Calculated properties

We ran r²SCAN+U on Mg3VO4 (Pm-3m) and found that its ΔH_f is -2.8 eV/atom.